With PET-OMAD-S (machine-learned potential), we obtain for ScS (scandium monosulphide) (space group P-6m2) (remark: without LO-TO splitting) a highest optical phonon frequency at Γ of 327 cm⁻¹.